Computed values

Crystal	Space group	Theory	Remark	Highest phonon wavenumber at q = 0 (without LO–TO splitting) [cm^-1]
Cu₂Al₂SO₃	#8	DFT (PBEsol)	without LO-TO splitting	637